Computed values

DFT-r2SCAN gives orthorhombic Ba9Sn5Br16 [Pmn21] a mass per unit volume of 5.05 g/cm³, a formation energy with respect to competing phases of 30 meV atom⁻¹, an energy of cohesion of 3.94 eV per atom and a DOS(E_F) of 0.11 per eV per atom.